First-principles data

| crystal | space group | method | remark | transverse speed of sound in a polycrystal [km/s] | elastic Debye temperature [K] |
|---|---|---|---|---|---|
| Ca9Te2SeC9 | P-62m | MACE-MPA-0 (machine-learned potential) | - | 3.102 | 380.5 |
| Nb5WGa2 | P-4m2 | SevenNet-l3i5 (machine-learned potential) | - | 2.604 | 337.8 |
| V3CrPt12 | Im-3m | LDA | - | 2.656 | 365.2 |
| Ag2Sn3SiAs6 | P1 | PBEsol | - | 1.962 | 221.6 |
| Cd6SO5 | R3 | MACE-MPA-0 (machine-learned potential) | - | 1.701 | 218.1 |
| RuNi8 | I4/mmm | r2SCAN | - | 3.340 | 499.0 |
| Sc2AsPO8 | Amm2 | PBEsol | - | 3.801 | 545.0 |
| RhCo3Pt | R3m | PBEsol | - | 3.067 | 441.4 |
| ordered Ba0.5Sr0.5PtTe | Imm2 | PBEsol | - | 1.741 | 193.5 |
| Ru5Ni3Ir3Co | Imm2 | PET-OMat-S (machine-learned potential) | - | 3.041 | 428.7 |
| Ba3EuTi4O10 | I4/mmm | MACE-MPA-0 (machine-learned potential) | - | 3.188 | 431.4 |
| RbLiSnBrCl5 | P1 | SevenNet-l3i5+D3(BJ) (machine-learned potential) | - | 1.401 | 150.9 |
| Sc8AgAu3Hg2Al2 | Cm | PET-MAD-S 1.6 (machine-learned potential) | - | 2.083 | 255.8 |
| Ta3Ti2WRu6 | Imm2 | PET-OMat-S (machine-learned potential) | - | 2.684 | 359.9 |
| TiVWFeCo8 | Cm | PET-OMat-S (machine-learned potential) | - | 3.349 | 492.3 |
| Au9CuAg2 | Cmmm | EAM (force field) | - | 1.371 | 181.4 |
| ordered Cs0.5K0.5TlSe2 | I422 | PET-MAD-S 1.6 (machine-learned potential) | - | 1.443 | 149.5 |
| Ac4Cu4O4Se3S | I4mm | MACE-MPA-0 (machine-learned potential) | - | 2.006 | 247.0 |
| Ba3FeTa2O9 | P-3m1 | PBEsol | - | 3.129 | 437.0 |
| V4CoOs3 | Im-3m | r2SCAN | doubtful | 3.231 | 452.7 |
| Mn6Ge2P | P-62m | PBEsol | doubtful: it relaxed to a cell whose proportions differ from the given one's by over 8% | 3.249 | 474.1 |
| Ta4HfV3C6 | P1 | SevenNet-l3i5 (machine-learned potential) | - | 2.948 | 430.0 |
| ordered Ta0.5Nb0.5W2 | P-1 | r2SCAN | - | 2.710 | 354.1 |
| Ba6Zn6Ge3Sn2Si | P-62m | PET-MAD-S 1.6 (machine-learned potential) | - | 2.353 | 253.3 |
| TiMo2Si5Ge | C2 | PET-OMat-S (machine-learned potential) | - | 4.646 | 634.5 |
| Fe13Co3 | P4/mmm | r2SCAN | - | 3.393 | 498.7 |
| Zr3TiV8N4 | I4mm | PET-OMat-S (machine-learned potential) | - | 3.444 | 490.7 |
| Pb3STeSe | C2/m | MACE-MPA-0 (machine-learned potential) | - | 1.623 | 171.4 |
| Sc6Zr3SO2 | C2/m | MACE-MPA-0 (machine-learned potential) | - | 2.808 | 352.8 |
| MnNi3Te2Se2 | Cmm2 | MACE-MPA-0 (machine-learned potential) | - | 1.749 | 210.7 |
| MoCo8 | I4/mmm | PBEsol | - | 3.542 | 533.2 |
| La2PTe | Pmmn | HSE06 | - | 2.516 | 266.2 |